{"compound": "BaCdO2", "space_group": "P3_121", "method": "GGA-PBEsol", "Hill-averaged shear modulus GH [GPa]": 17.46, "E_VRH [GPa]": 48.66, "C11 [GPa]": 105.7, "C12 [GPa]": 74.97, "C13 [GPa]": 57.47, "C33 [GPa]": 96.52}
{"compound": "ordered YSe0.5S0.5", "space_group": "R3m", "method": "MACE-MPA-0 (machine-learned potential)", "Hill-averaged shear modulus GH [GPa]": 49.22, "E_VRH [GPa]": 123.1, "C11 [GPa]": 137.0, "C12 [GPa]": 45.08, "C13 [GPa]": 58.77, "C33 [GPa]": 144.3}
{"compound": "NaAlS2", "space_group": "C2/c", "method": "PET-OMat-S (machine-learned potential)", "Hill-averaged shear modulus GH [GPa]": 12.37, "E_VRH [GPa]": 30.45, "highest Γ-point phonon frequency of the simulation cell [cm⁻¹]": 497.4, "isotropic Poisson ratio (VRH)": 0.231, "vL (polycrystal) [km s⁻¹]": 4.154, "isotropic aggregate VS [km s⁻¹]": 2.457}
{"compound": "NaSrTlCl6", "space_group": "P312", "method": "MACE-MPA-0 (machine-learned potential)", "Hill-averaged shear modulus GH [GPa]": 4.52, "E_VRH [GPa]": 12.28, "C11 [GPa]": 26.06, "C12 [GPa]": 13.07, "C13 [GPa]": 7.92, "C33 [GPa]": 20.73}
{"compound": "ZnHg4S4Te", "space_group": "I-4", "method": "MACE-MPA-0 (machine-learned potential)", "Hill-averaged shear modulus GH [GPa]": 14.03, "E_VRH [GPa]": 37.86, "C11 [GPa]": 57.15, "C12 [GPa]": 29.74, "C13 [GPa]": 37.07, "C33 [GPa]": 53.78}
{"compound": "In5Sn", "space_group": "Cmmm", "method": "PET-OMAD-S (machine-learned potential)", "Hill-averaged shear modulus GH [GPa]": 5.42, "E_VRH [GPa]": 15.59, "isotropic Poisson ratio (VRH)": 0.439, "vL (polycrystal) [km s⁻¹]": 2.586, "isotropic aggregate VS [km s⁻¹]": 0.854, "Debye characteristic temperature from elastic data [K]": 97.90}
{"compound": "La2CuC", "space_group": "Immm", "method": "MACE-MPA-0 (machine-learned potential)", "Hill-averaged shear modulus GH [GPa]": 18.16, "E_VRH [GPa]": 47.94, "isotropic Poisson ratio (VRH)": 0.320, "vL (polycrystal) [km s⁻¹]": 3.438, "isotropic aggregate VS [km s⁻¹]": 1.770, "Debye characteristic temperature from elastic data [K]": 201.0}
{"compound": "Ni2CuIn3", "space_group": "P-3m1", "method": "PET-OMat-S (machine-learned potential)", "Hill-averaged shear modulus GH [GPa]": 28.32, "E_VRH [GPa]": 77.74, "C11 [GPa]": 150.4, "C12 [GPa]": 84.02, "C13 [GPa]": 70.94, "C33 [GPa]": 163.8}
{"compound": "Na2ThBr3Cl3", "space_group": "P31m", "method": "vdW-DF2", "Hill-averaged shear modulus GH [GPa]": 6.28, "E_VRH [GPa]": 16.25, "highest Γ-point phonon frequency of the simulation cell [cm⁻¹]": 247.9, "E_mix (ref. Na2ThBr6 and Na2ThCl6, both P-31m) [meV per atom]": 1.315, "isotropic Poisson ratio (VRH)": 0.293}
{"compound": "K2Mg2AsP", "space_group": "P4mm", "system": "1 + 1 superlattice", "method": "PET-OMAD-S (machine-learned potential)", "Hill-averaged shear modulus GH [GPa]": 19.37, "E_VRH [GPa]": 47.41, "highest Γ-point phonon frequency of the simulation cell [cm⁻¹]": 316.4, "isotropic Poisson ratio (VRH)": 0.224, "vL (polycrystal) [km s⁻¹]": 4.635, "isotropic aggregate VS [km s⁻¹]": 2.765}
{"compound": "SnSi3CGe3", "space_group": "Pmm2", "method": "PET-MAD-S 1.6 (machine-learned potential)", "Hill-averaged shear modulus GH [GPa]": 56.89, "E_VRH [GPa]": 140.4, "isotropic Poisson ratio (VRH)": 0.234, "empirically estimated Vickers hardness [GPa]": 8.590, "vL (polycrystal) [km s⁻¹]": 5.990, "isotropic aggregate VS [km s⁻¹]": 3.529}
{"compound": "In4AsPSb2", "space_group": "I-4", "method": "MACE-MPA-0 (machine-learned potential)", "Hill-averaged shear modulus GH [GPa]": 18.44, "E_VRH [GPa]": 48.80, "highest Γ-point phonon frequency of the simulation cell [cm⁻¹]": 290.1, "E_mix (ref. In2AsSb and In2PSb, both I-42d) [meV per atom]": -0.737, "isotropic Poisson ratio (VRH)": 0.323, "empirically estimated Vickers hardness [GPa]": 2.785}
{"compound": "AlVW", "space_group": "P3m1", "method": "MACE-MPA-0 (machine-learned potential)", "Hill-averaged shear modulus GH [GPa]": 77.41, "E_VRH [GPa]": 207.7, "C11 [GPa]": 347.5, "C12 [GPa]": 159.6, "C13 [GPa]": 141.9, "C33 [GPa]": 379.5}
{"compound": "Sc3Te2Se", "space_group": "P-3m1", "method": "PET-OMat-S (machine-learned potential)", "Hill-averaged shear modulus GH [GPa]": 28.07, "E_VRH [GPa]": 73.77, "C11 [GPa]": 99.49, "C12 [GPa]": 39.69, "C13 [GPa]": 56.65, "C33 [GPa]": 90.25}
{"compound": "YSc3GaN5", "space_group": "R3m", "method": "GGA-PBEsol", "Hill-averaged shear modulus GH [GPa]": 114.6, "E_VRH [GPa]": 289.3, "C11 [GPa]": 382.1, "C12 [GPa]": 127.3, "C13 [GPa]": 99.72}
{"compound": "BiTeS", "space_group": "C2/m", "method": "PET-OMAD-S (machine-learned potential)", "Hill-averaged shear modulus GH [GPa]": 7.23, "E_VRH [GPa]": 20.01, "isotropic Poisson ratio (VRH)": 0.384, "vL (polycrystal) [km s⁻¹]": 2.376, "isotropic aggregate VS [km s⁻¹]": 1.030, "Debye characteristic temperature from elastic data [K]": 111.5}
{"compound": "Ba2PI", "space_group": "P-3m1", "method": "GGA-PBEsol", "Hill-averaged shear modulus GH [GPa]": 14.06, "E_VRH [GPa]": 35.87, "C11 [GPa]": 44.38, "C12 [GPa]": 20.17, "C13 [GPa]": 14.03}
{"compound": "In2ZnZrN4", "space_group": "Pm", "method": "MACE-MPA-0 (machine-learned potential)", "Hill-averaged shear modulus GH [GPa]": 44.18, "E_VRH [GPa]": 117.5, "isotropic Poisson ratio (VRH)": 0.330, "vL (polycrystal) [km s⁻¹]": 5.357, "isotropic aggregate VS [km s⁻¹]": 2.701, "Debye characteristic temperature from elastic data [K]": 364.3}
{"compound": "Ag3Sn4", "space_group": "R-3m", "method": "SevenNet-l3i5 (machine-learned potential)", "Hill-averaged shear modulus GH [GPa]": 10.30, "E_VRH [GPa]": 29.26, "isotropic Poisson ratio (VRH)": 0.420, "vL (polycrystal) [km s⁻¹]": 3.136, "isotropic aggregate VS [km s⁻¹]": 1.163, "Debye characteristic temperature from elastic data [K]": 134.6}
{"compound": "ordered HgTe0.25Se0.75", "space_group": "Pm", "method": "PET-OMat-S+D3(BJ) (machine-learned potential)", "Hill-averaged shear modulus GH [GPa]": 7.19, "E_VRH [GPa]": 19.47, "highest Γ-point phonon frequency of the simulation cell [cm⁻¹]": 177.7, "E_mix (ref. HgSe and HgTe, both Pnma) [meV per atom]": 5.541, "isotropic Poisson ratio (VRH)": 0.353}
{"compound": "PbSi7C8", "space_group": "P-4m2", "method": "GGA-PBEsol", "Hill-averaged shear modulus GH [GPa]": 155.7, "E_VRH [GPa]": 371.9, "C11 [GPa]": 455.3, "C12 [GPa]": 28.66, "C13 [GPa]": 129.2}
{"compound": "MgGa2PbN4", "space_group": "Pmm2", "method": "PET-MAD-S 1.6 (machine-learned potential)", "Hill-averaged shear modulus GH [GPa]": 73.14, "E_VRH [GPa]": 187.1, "isotropic Poisson ratio (VRH)": 0.279, "vL (polycrystal) [km s⁻¹]": 5.974, "isotropic aggregate VS [km s⁻¹]": 3.309, "Debye characteristic temperature from elastic data [K]": 463.6}
{"compound": "MoNi3", "space_group": "P6_3/mmc", "method": "MACE-MPA-0 (machine-learned potential)", "Hill-averaged shear modulus GH [GPa]": 87.54, "E_VRH [GPa]": 229.9, "C11 [GPa]": 327.4, "C12 [GPa]": 144.3, "C13 [GPa]": 139.6, "C33 [GPa]": 345.4}
{"compound": "ZnAl2HfO6", "space_group": "R3", "method": "MACE-MPA-0 (machine-learned potential)", "Hill-averaged shear modulus GH [GPa]": 81.57, "E_VRH [GPa]": 211.2, "C11 [GPa]": 335.2, "C12 [GPa]": 153.8, "C13 [GPa]": 87.12, "C33 [GPa]": 249.7}